First-principles data

r2SCAN meta-GGA run on beta-Ga2O3 (C2/m), Fe on Ga's site next to Si on Ga's site, in its lowest form at each charge (remark: the supercell may bias an open shell's anisotropy; not checked against measurements) finished: slope of defect formation energy vs. (001) biaxial tensile strain, charge state +1, Fermi level at VBM = 31 meV/%, dE^f/dε under [100] uniaxial tension, charge state +1, E_F = E_V = -2 meV/%